PBEsol on r²SCAN+rVV10 geometries run on freestanding (010)-oriented HfO₂ thin film 6 cation layers thick, cut from the ferroelectric orthorhombic Pca2_1 phase, polar axis [001], NH₃-covered surfaces (1 NH₃/26 Å² each) (remark: not checked against measurements; the bare film is only metastable) finished: energy change from the bare film (per NH3 taken up, negative if favorable) = -1.591 eV
one-shot HSE06 on r²SCAN+rVV10 orbitals and geometries run on freestanding (100)-oriented Hf₀.₅Zr₀.₅O₂ thin film 6 cation layers thick, cut from the ferroelectric orthorhombic Pca2_1 phase, P ∥ c, alt. Hf/Zr planes, O swapped for 2 Cl on both sides, 1× per side per 26 Å² (remark: not checked against measurements; the bare film is only metastable) finished: energy change from the bare film (per O replaced by 2 Cl, taking up HCl and giving off H2O, negative if favorable) = -0.684 eV, change in ionisation energy from the bare film (from the bulk band edge, mean of both faces) = 0.68 eV
one-shot HSE06 on r²SCAN+rVV10 orbitals and geometries run on vacuum-separated ZrO₂ (100) slab containing 6 cation planes and constructed from the nonpolar orthorhombic structure (space group Pbcn), 1 adsorbed H₂O per face per 29 Å² surface unit cell, indices based on a 5.0 × 5.6 × 5.2 Å unit cell (remark: the same calculation in r2SCAN+rVV10 missed its lab check; the Pbcn crystal isn't quite a minimum; the bare film is only metastable) finished: energy change from the bare film (per H2O taken up, negative if favorable) = -2.030 eV